DFT results

## hexagonal zirconium tin germanide (Zr5Sn3Ge) [P63/mcm, hexagonal]
r2SCAN results
density of states at the Fermi level: 0.50 per eV per atom

## NbCo4Au [F-43m]
r2SCAN results
density of states at the Fermi level: 0.97 per eV per atom

## tetragonal samarium palladium silicide (SmPd2Si2) [I4/mmm, tetragonal]
r2SCAN results
density of states at the Fermi level: 0.41 per eV per atom

## monoclinic chromium hafnium sulfide (Cr2HfS4) [C2/m, monoclinic]
r2SCAN results
density of states at the Fermi level: 0.40 per eV per atom

## orthorhombic SrPdZn2Ga intermetallic [Imm2, orthorhombic]
r2SCAN results
density of states at the Fermi level: 0.37 per eV per atom

## tetragonal MgTiNi14 intermetallic [P4/mmm, tetragonal]
r2SCAN results
density of states at the Fermi level: 1.01 per eV per atom

## cubic Ag2ZrIn intermetallic [Fm-3m, cubic]
r2SCAN results
density of states at the Fermi level: 0.36 per eV per atom

## cubic CaMgPdAg intermetallic [F-43m, cubic]
r2SCAN results
density of states at the Fermi level: 0.38 per eV per atom

## orthorhombic GdNiGa4 intermetallic [Cmcm, orthorhombic]
r2SCAN results
density of states at the Fermi level: 0.31 per eV per atom

## rhombohedral Ca2Y2Pd3 intermetallic [R-3m, rhombohedral]
r2SCAN results
density of states at the Fermi level: 0.81 per eV per atom

## rhombohedral Y8Ge3Se4S [R-3m, rhombohedral]
r2SCAN results
density of states at the Fermi level: 0.22 per eV per atom

## triclinic C18H8N4Se2Te2 [P-1, triclinic]
r2SCAN+rVV10 results
density of states at the Fermi level: 0.051 per eV per atom

## CaAu4Si [Cmcm]
r2SCAN results
density of states at the Fermi level: 0.36 per eV per atom

## Ni2Pd9Bi [P4/mmm]
r2SCAN results
density of states at the Fermi level: 0.88 per eV per atom

## tetragonal Sr2Zn4AlSn3 intermetallic [P-4m2, tetragonal]
r2SCAN results
density of states at the Fermi level: 0.22 per eV per atom

## tetragonal praseodymium silicide (PrSi2) [I41/amd, tetragonal]
r2SCAN results
density of states at the Fermi level: 0.46 per eV per atom

## monoclinic hafnium tantalum zinc carbide (Hf4Ta2Zn3C3) [C2/c, monoclinic]
r2SCAN results
density of states at the Fermi level: 0.34 per eV per atom

## cubic neodymium ruthenium phosphide (NdRu4P12) [Im-3, cubic]
r2SCAN results
density of states at the Fermi level: 0.25 per eV per atom

## tetragonal Zr2Au2In intermetallic [P4/mbm, tetragonal]
r2SCAN results
density of states at the Fermi level: 0.50 per eV per atom

## La2Au6Sn [P-3m1]
r2SCAN results
density of states at the Fermi level: 0.41 per eV per atom

## cubic platinum rhodium telluride (PtRh5Te8) [F-43m, cubic]
r2SCAN results
density of states at the Fermi level: 0.50 per eV per atom

## cubic barium bismuth gallium oxide (Ba2BiGaO6) [Fm-3m, cubic]
r2SCAN results
density of states at the Fermi level: 0.041 per eV per atom

## orthorhombic Sr2Pd6AsTe [Pmmn, orthorhombic]
r2SCAN results
density of states at the Fermi level: 0.34 per eV per atom

## monoclinic barium gold antimonide (Ba2AuSb2) [C2/m, monoclinic]
r2SCAN+rVV10 results
density of states at the Fermi level: 0.049 per eV per atom

## monoclinic Pu2HBr3 [C2/m, monoclinic]
r2SCAN+U results
density of states at the Fermi level: 0.73 per eV per atom

## YPTe [Pnma]
r2SCAN results
density of states at the Fermi level: 0.025 per eV per atom

## tetragonal Ir2FeGa intermetallic [I4/mmm, tetragonal]
r2SCAN results
density of states at the Fermi level: 0.43 per eV per atom

## triclinic NiRh2Cu6 intermetallic [P-1, triclinic]
r2SCAN results
density of states at the Fermi level: 0.57 per eV per atom

## Mg2NiIn2 [Ibam]
r2SCAN results
density of states at the Fermi level: 0.49 per eV per atom

## LuMn2Si2 [I4/mmm]
r2SCAN results
density of states at the Fermi level: 0.37 per eV per atom

## Zr2TiIn3 [Cmmm]
r2SCAN results
density of states at the Fermi level: 0.54 per eV per atom

## YMgGaSn [Pmmm]
r2SCAN results
density of states at the Fermi level: 0.38 per eV per atom